According to GW (G0W0 from PBE), Mo3WS3Te5 [Pm] (external pressure of 4 GPa) has a calculated E_gap of 0.7 eV.
At the PBEsol level, RhIr [P-3m1] (at the lattice parameters of IrPt) shows a mean NN distance of 2.729 angstrom and a ⟨dNN⟩ (Rh site, 12-fold coordination) of 2.747 angstrom.